First-principles data

Crystal & Space group & Case & Method & Workfunction [eV] & expt. \\
\hline
CrRh3 & P-6m2 & (11-20) surface, 5.3 Å film & HSE03 & 4.55 & - \\
Rh3NiB2 & C2/m & (100) surface, 16.4 Å film & PBEsol & 4.92 & - \\
B4 Co2 Ta1 & #71 & (001) facet, 18.5 Å film & r2SCAN+rVV10 & 5.08 & - \\
Mg2CuNiGe2 & - & (010) film, about 12 Å thick ({001} on the underlying tetragonal axes) & LDA & 3.55 & - \\
AlB2-type uranium diboride & - & (101̄1) facet, 11.0 Å film & r²SCAN & 3.18 & UB2 (P6/mmm): work function 3.3 eV (thermionic emission) \\
Ge6 Nb1 Ti2 & #21 & (001) facet, 20.2 Å film & PBEsol & 4.11 & - \\
Ag1 Hf1 In1 S3 & #63 & (110) facet, 3.5 Å film & PBEsol & 4.50 & - \\
Al1 Rh5 & - & (101)-oriented slab, about 11 Å thick ({331} on the underlying cubic axes), with Cu for the outermost Rh & HSE06 & 4.47 & - \\